Calculated properties

1. ordered Hf0.5Zr0.5O2 [#7], Mg_Hf-La_Hf pair, polar orthorhombic phase, Hf and Zr in alternate (001) planes, charge 0, spin 1/2, about C1 symmetry, nucleus: O with 2 Hf at 2.08 to 2.14 Å, 1 O at 2.15 Å and 1 Zr at 2.22 Å, 2.15 Å from the atom with the most spin: HSE06 hybrid DFT (remark: a lower, rearranged state exists) l = 1 component of the spin population in the atom's PAW sphere 0.311 electrons
2. amorphous In-Ga oxide (In:Ga = 1:2), O atom (bonded to 2 In and 1 Ga; 2.85 Å from the defect) at an O vacancy holding one H (charge -1; as H on metal; the missing O was bonded to 2 In and 1 Ga; nearest metals In at 1.9 Å, In at 1.9 Å, Ga at 1.9 Å, In at 3.3 Å and Ga at 3.5 Å): r2SCAN meta-GGA (remark: not checked against measurements; a learned potential made the glass; metals trap two of the electrons, and in HSE06 such forms are almost never as stable as charge +1; without the cell's charged background, about 0.2 eV higher per unit of positive charge; with the core hole its sign may differ) ΔEB(O 1s, initial state) with respect to the pristine-film O average -0.48 eV, O 1s binding energy shift in the initial-state approximation, relative to the same atom without the defect 0.05 eV